When the reaction OH* + OctSH → C8H17S* + H2O (OctSH = 1-octanethiol) on amorphous SiO$_2$ surface bearing 4.1 OH groups per nm² (simulation cell cross-section 2.90 nm²) is calculated with r²SCAN+rVV10 (remark: one patch of a glass that a learned potential made; the slab has a lower form), the d$_{TS}$(H–O) of the bond formed in the reaction is 1.39 Å, the d$_{TS}$(Si–S) of the bond formed in the reaction is 2.27 Å, the d$_{TS}$(S–H) of the bond cleaved in the reaction is 1.53 Å, the d$_{TS}$(Si–O) of the bond cleaved in the reaction is 1.91 Å, the TS imaginary frequency (lower bound) is 972 cm⁻¹ and the ZPE correction to E$_{TS}$ (reference: separated reactants) is 0.00 eV.